Computed values

crystal  system  method  remark  thermodynamic transition level ε(+2/0) relative to the 4H-SiC valence band maximum [eV]
C dangling bond (backed by three Si, a C adatom over a second-layer C) with added F near the interface of nitrided SiO2 on the polar faces of 4H-SiC  0.4 Å into the amorphous SiO2 from interface 1, the Si face, (0001), of 4H-SiC against nitrided SiO2  HISS  one site in one model; a lower structure may be missing; the same calculation in HSE06 missed its lab check  0.26